At the vdW-DF2 level, a neutral zinc-on-tin antisite defect (4-fold site) in CaZn2Sn2 [P4/nmm] (pure-element reservoirs, 30-atom supercell) (remark: doubtful: it includes the strain energy of another functional's geometry) shows a formation energy of -1.06 eV.
According to vdW-DF2, a neutral Al-on-Pt antisite (8-fold site) in Y2TiPt3Al4 [P-4m2] (30-atom cell, from the pure elements) (remark: doubtful: it includes the strain energy of another functional's geometry) has a formation energy of 1.57 eV.
According to rev-vdW-DF2, a neutral V vacancy in Nb4VSi3 [C2/c] (32-atom cell, from the pure elements) (remark: doubtful: it includes the strain energy of another functional's geometry) has a formation energy of 2.89 eV.
According to DFT-HSE06, a neutral rhodium-on-indium antisite defect in RhPd2In4 [I4/mmm] (pure-element reservoirs, 28-atom supercell) (remark: doubtful: it includes the strain energy of another functional's geometry) has a formation energy of 0.56 eV.
According to PET-OMAD-S (machine-learned potential), a neutral Ba vacancy in Ba2Mg6Ge3 [P31m] (33-atom cell, from the pure elements) has a formation energy of 2.83 eV.
At the DFT-HSE06 level, the neutral carbon self-interstitial in Hf3Ta2NbC6 [P-1] (pure-element reservoirs, 24-atom supercell) (remark: doubtful: it includes the strain energy of another functional's geometry) shows a formation energy of 4.79 eV.
According to DFT (LDA), a neutral sulfur-on-tellurium antisite defect (next to 2 Ge and 1 Sn) in Sn2Ge2STe3 [Pm] (pure-element reservoirs, 32-atom supercell) (remark: doubtful: it includes the strain energy of another functional's geometry) has a formation energy of -0.26 eV.
At the DFT-PBEsol level, a neutral Al-on-As antisite (site 1 of 5) in Ga5Al2As5Sb2 [P1] (28-atom cell, from the pure elements) shows a formation energy of 2.05 eV.
At the DFT-HSE06 level, a neutral copper vacancy in MgTiCu4 [F-43m] (pure-element reservoirs, 24-atom supercell) (remark: doubtful: it includes the strain energy of another functional's geometry) shows a formation energy of 1.12 eV.
At the DFT-r2SCAN level, a neutral ruthenium-on-iridium antisite defect in Hf3Ru2Ir [P4/mmm] (pure-element reservoirs, 24-atom supercell) shows a formation energy of 0.16 eV.
At the DFT-PBEsol level, a neutral nickel-on-germanium antisite defect (9-fold site) in Sc3Ni4Ge4 [Immm] (pure-element reservoirs, 33-atom supercell) shows a formation energy of 1.66 eV.
According to r2SCAN+SOC, a neutral silver-on-antimony antisite defect (site 1 of 2) in AgSbTe2 [P-3m1] (pure-element reservoirs, 36-atom supercell) (remark: doubtful: it includes the strain energy of another functional's geometry) has a formation energy of -0.74 eV.
According to AM05, a neutral indium-on-lead antisite defect (site 2 of 2) in LiInPb2O6 [R3] (pure-element reservoirs, 30-atom supercell) (remark: doubtful: it includes the strain energy of another functional's geometry) has a formation energy of -0.19 eV.
At the DFT-PBEsol level, the neutral carbon self-interstitial in Ti2C [P-3m1] (27-atom supercell, Ti-rich conditions) shows a formation energy of 0.10 eV.
According to r2SCAN+SOC, a neutral silicon-on-germanium antisite defect (next to 2 Si and 2 Sn) in SnGe2Si7 [Imm2] (pure-element reservoirs, 50-atom supercell) (remark: doubtful: it includes the strain energy of another functional's geometry) has a formation energy of 0.06 eV.
At the r2SCAN+rVV10 level, a neutral Se vacancy (next to 2 Sn and 1 Ti) in TiSn2PtSe8 [P2/m] (24-atom cell, from the pure elements) shows a formation energy of 1.25 eV.
According to DFT-PBEsol, a neutral tellurium vacancy (next to 2 Mg, 3 Pb and 1 Sn) in MgPb3Sn2Te6 [P-1] (pure-element reservoirs, 36-atom supercell) has a formation energy of 2.11 eV.
At the DFT-PBEsol level, a neutral Au-on-Se antisite in AuTeSe [P2/c] (24-atom cell, from the pure elements) shows a formation energy of 0.57 eV.
At the PET-OMat-S (machine-learned potential) level, the neutral phosphorus self-interstitial in Ti5P3 [P6_3/mcm] (32-atom supercell, P-rich conditions) shows a formation energy of -1.12 eV.
According to MACE-MPA-0 (machine-learned potential), a neutral Te-on-Sn antisite in SnGeTe3 [P-31m] (30-atom cell, from the pure elements) (remark: doubtful: it includes the strain energy of another functional's geometry) has a formation energy of 0.78 eV.
At the revTPSS level, a neutral chromium vacancy in CsCrTe2 [R3m] (pure-element reservoirs, 28-atom supercell) (remark: doubtful: it includes the strain energy of another functional's geometry) shows a formation energy of 2.24 eV.
At the DFT-PBEsol level, a neutral boron vacancy in AlBN2 [P-4m2] (pure-element reservoirs, 32-atom supercell) (remark: doubtful: the cell, or its vacuum, may be too small for this result) shows a formation energy of 6.62 eV.
According to DFT-PBEsol, a neutral tellurium vacancy in Cd8S5SeTe2 [Pmm2] (pure-element reservoirs, 32-atom supercell) has a formation energy of 2.39 eV.
At the DFT-r2SCAN level, a neutral zinc-on-gold antisite defect in RbAuZnS2 [Cmme] (pure-element reservoirs, 30-atom supercell) shows a formation energy of 1.11 eV.